{"compound": "Y8InSe4", "space_group": "I4/m, #87", "method": "isotropic Eliashberg theory in r2SCAN", "superconducting temperature by isotropic Eliashberg theory [K]": 0.0}
{"compound": "anti-CdI2-type Ta2C", "expt.": "superconducting temperature = 3.26 K", "method": "isotropic Eliashberg theory in r2SCAN", "superconducting temperature by isotropic Eliashberg theory [K]": 0.0}
{"compound": "Er3AlC3", "space_group": "Pmma, #51", "method": "isotropic Eliashberg theory in r2SCAN", "superconducting temperature by isotropic Eliashberg theory [K]": 0.0}
{"compound": "Sc5Se7", "space_group": "C2/m, #12", "method": "isotropic Eliashberg theory in r2SCAN", "superconducting temperature by isotropic Eliashberg theory [K]": 0.0}
{"compound": "Zr2Al3", "space_group": "Fdd2, #43", "method": "isotropic Eliashberg theory in r2SCAN", "superconducting temperature by isotropic Eliashberg theory [K]": 0.0}
{"compound": "Ti2AlN", "space_group": "P6_3/mmc, #194", "method": "isotropic Eliashberg theory in r2SCAN", "superconducting temperature by isotropic Eliashberg theory [K]": 0.0}
{"compound": "Sc5SbTe4", "space_group": "R-3m", "system": "spin-orbit: if heavy", "method": "Eliashberg theory (on r2SCAN's linear response, with PBEsol's spin-orbit correction)", "superconducting temperature by isotropic Eliashberg theory [K]": 0.0, "superconducting temperature by anisotropic Eliashberg theory in r2SCAN, with any correction for spin-orbit coupling [K]": 0.0, "electron-phonon coupling λ": 0.29, "logarithmic mean energy of the phonons that couple in r2SCAN, with any correction for spin-orbit coupling [meV]": 15.6, "Sommerfeld coefficient γ in r2SCAN, with any correction for spin-orbit coupling [mJ/(mol K²)]": 18.14, "product of λ and the phonons' mean square energy in r2SCAN, with any correction for spin-orbit coupling [meV²]": 100}
{"compound": "La3Al2", "space_group": "Imm2, #44", "system": "spin-orbit: if heavy", "method": "isotropic Eliashberg theory in r2SCAN", "superconducting temperature by isotropic Eliashberg theory [K]": 1.1}
{"compound": "cubic perovskite BaNbO3", "space_group": "Pm-3m", "method": "isotropic Eliashberg theory in PBEsol", "superconducting temperature by isotropic Eliashberg theory [K]": 0.0}
{"compound": "La2Au3In5", "space_group": "Cmc21", "method": "isotropic Eliashberg theory in PBEsol", "superconducting temperature by isotropic Eliashberg theory [K]": 0.4}
{"compound": "La5As4Br", "space_group": "I4/m, #87", "method": "isotropic Eliashberg theory in r2SCAN", "superconducting temperature by isotropic Eliashberg theory [K]": 0.0}
{"compound": "ZrMo7", "space_group": "P4/mmm, #123", "method": "isotropic Eliashberg theory in r2SCAN", "superconducting temperature by isotropic Eliashberg theory [K]": 0.1}
{"compound": "LiSc4Al3", "space_group": "R-3m, #166", "method": "isotropic Eliashberg theory in r2SCAN", "superconducting temperature by isotropic Eliashberg theory [K]": 0.0}
{"compound": "B2 NiSi", "method": "isotropic Eliashberg theory in r2SCAN", "superconducting temperature by isotropic Eliashberg theory [K]": 0.8}
{"compound": "NaBaSn2", "space_group": "Amm2", "system": "spin-orbit: if heavy", "method": "Eliashberg theory (on r2SCAN's linear response, with PBEsol's spin-orbit correction)", "superconducting temperature by isotropic Eliashberg theory [K]": 0.0, "superconducting temperature by anisotropic Eliashberg theory in r2SCAN, with any correction for spin-orbit coupling [K]": 0.0, "electron-phonon coupling λ": 0.29, "logarithmic mean energy of the phonons that couple in r2SCAN, with any correction for spin-orbit coupling [meV]": 8.2, "Sommerfeld coefficient γ in r2SCAN, with any correction for spin-orbit coupling [mJ/(mol K²)]": 3.89, "product of λ and the phonons' mean square energy in r2SCAN, with any correction for spin-orbit coupling [meV²]": 30}
{"compound": "Y2Sc2O", "space_group": "P4/mmm, #123", "method": "isotropic Eliashberg theory in r2SCAN", "superconducting temperature by isotropic Eliashberg theory [K]": 1.6}
{"compound": "Sc2BiO", "space_group": "P4/nmm, #129", "method": "isotropic Eliashberg theory in r2SCAN", "superconducting temperature by isotropic Eliashberg theory [K]": 0.2}
{"compound": "La3Al4Si6", "space_group": "P-3m1, #164", "method": "isotropic Eliashberg theory in r2SCAN", "superconducting temperature by isotropic Eliashberg theory [K]": 0.3}
{"compound": "ScZr5N6", "space_group": "C2/m, #12", "method": "isotropic Eliashberg theory in r2SCAN", "superconducting temperature by isotropic Eliashberg theory [K]": 7.4}
{"compound": "Sr2ZnAl", "space_group": "Amm2, #38", "system": "spin-orbit: if heavy", "method": "isotropic Eliashberg theory in r2SCAN", "superconducting temperature by isotropic Eliashberg theory [K]": 0.0}
{"compound": "TcCuAl2", "space_group": "Fm-3m, #225", "method": "isotropic Eliashberg theory in r2SCAN", "superconducting temperature by isotropic Eliashberg theory [K]": 0.2}
{"compound": "TiVN", "space_group": "P4/nmm, #129", "method": "isotropic Eliashberg theory in r2SCAN", "superconducting temperature by isotropic Eliashberg theory [K]": 0.1}
{"compound": "HoCd2", "space_group": "P6/mmm, #191", "method": "isotropic Eliashberg theory in PBEsol", "superconducting temperature by isotropic Eliashberg theory [K]": 0.4}
{"compound": "AcIr3Ga2", "space_group": "P6/mmm, #191", "method": "isotropic Eliashberg theory in r2SCAN", "superconducting temperature by isotropic Eliashberg theory [K]": 3.7}
{"compound": "YCuAs2", "space_group": "P4/nmm", "method": "isotropic Eliashberg theory in PBEsol", "superconducting temperature by isotropic Eliashberg theory [K]": 0.2}
{"compound": "TcRu3", "space_group": "P63/mmc", "method": "isotropic Eliashberg theory in r2SCAN", "superconducting temperature by isotropic Eliashberg theory [K]": 2.2}
{"compound": "Y3Ge2", "space_group": "P4/mbm, #127", "method": "isotropic Eliashberg theory in PBEsol", "superconducting temperature by isotropic Eliashberg theory [K]": 3.4}
{"compound": "CaY3In4", "space_group": "R-3m, #166", "method": "isotropic Eliashberg theory in r2SCAN", "superconducting temperature by isotropic Eliashberg theory [K]": 0.2}
{"compound": "Pb2La4Cl3", "space_group": "P-3m1, #164", "method": "isotropic Eliashberg theory in r2SCAN", "superconducting temperature by isotropic Eliashberg theory [K]": 0.4}
{"compound": "ScZr2Bi", "space_group": "Cmcm, #63", "method": "isotropic Eliashberg theory in r2SCAN", "superconducting temperature by isotropic Eliashberg theory [K]": 0.9}
{"compound": "Y4N3", "space_group": "R-3m, #166", "method": "isotropic Eliashberg theory in r2SCAN", "superconducting temperature by isotropic Eliashberg theory [K]": 0.0}
{"compound": "Ca3Al4Si6", "space_group": "P-3m1, #164", "method": "isotropic Eliashberg theory in PBEsol", "superconducting temperature by isotropic Eliashberg theory [K]": 0.0}